{"compound": "third transition state in the aqueous cleavage of the Ge-Ge bond of GeH2-Ge on an edge of a ten-atom cage cut from germanium and capped with H, as on a (100) face (a cluster model of germanium) by F⁻", "system": "3 further explicit waters, etchant at 1 mol/L, direct path with no adduct; at this point: Ge-F breaks and H transfer", "method": "B3LYP-D4/C-PCM", "Ge–Ge distance to the leaving group [Å]": 4.037, "modulus of the imaginary frequency ωi [cm-1]": 1447}
{"compound": "third transition state in the aqueous cleavage of the Ge-Ge bond of Ge(GeH3)2(OH)-GeH3 (a cluster model of germanium) by water (helped by NH3)", "system": "3 further explicit waters, etchant at 1 mol/L, associative path; at this point: H transfer", "method": "B3LYP-D4/C-PCM", "Ge–Ge distance to the leaving group [Å]": 4.200, "modulus of the imaginary frequency ωi [cm-1]": 1392}
{"compound": "first transition state in the aqueous cleavage of the Ge-Ge bond of Ge(OH)3-GeH3 (a cluster model of germanium) by HF with H3O⁺", "system": "3 further explicit waters, etchant at 1 mol/L, its parts already together, associative path; at this point: Ge-F forms and 2 H transfers", "method": "B3LYP-D4/C-PCM", "Ge–Ge distance to the leaving group [Å]": 2.434, "modulus of the imaginary frequency ωi [cm-1]": 186, "forming Ge–F bond distance [Å]": 2.312, "∠(forming bond, bond to LG) [°]": 83}
{"compound": "first intermediate in the aqueous cleavage of the Ge-Ge bond of Ge(OH)2F-GeH3 (a cluster model of germanium) by F⁻", "system": "3 further explicit waters, etchant at 1 mol/L, associative path; at this point: adduct", "method": "B3LYP-D4/C-PCM", "Ge–Ge distance to the leaving group [Å]": 2.438}
{"compound": "transition state in the aqueous oxidation of the Ge-Ge bond of GeH3-GeH3 (a cluster model of germanium) by ClO⁻", "system": "3 further explicit waters, etchant at 1 mol/L, one-step oxidation; at this point: 2 Ge-O bonds form, Ge-Ge breaks and O-Cl breaks", "method": "B3LYP-D4/C-PCM", "Ge–Ge distance to the leaving group [Å]": 2.572, "modulus of the imaginary frequency ωi [cm-1]": 466, "forming Ge–O bond distance [Å]": 2.611, "∠(forming bond, bond to LG) [°]": 46}
{"compound": "second transition state in the aqueous cleavage of the Ge-Ge bond of GeH(GeH3)2-GeH3 (a cluster model of germanium) by HF2⁻ with NH4⁺", "system": "3 further explicit waters, etchant at 1 mol/L, its parts already together, direct path with no adduct; at this point: H transfer", "method": "B3LYP-D4/C-PCM", "remark": "the vibrations don't confirm a saddle", "Ge–Ge distance to the leaving group [Å]": 3.721, "modulus of the imaginary frequency ωi [cm-1]": 29}
{"compound": "TS2 for aqueous cleavage of the Ge-Ge bond of GeH₂(GeH₃)-GeH₃ (germanium cluster model) by HF₂⁻", "system": "6 further explicit waters, etchant at 1 mol/L, direct path with no adduct; at this point: H transfer", "method": "B3LYP-D4/C-PCM", "Ge–Ge distance to the leaving group [Å]": 3.671, "modulus of the imaginary frequency ωi [cm-1]": 1182}